Computed values

crystal & symmetry & case & theory & mean nearest-neighbor separation [Å] & slab thickness between the outermost nuclei [Å] & minimum nearest-neighbour distance [Å] \\
\hline
Pd & Fm-3m & (111) surface, 4.5 Å film & GGA-PBEsol & 2.741 & 2.255 & 2.741 \\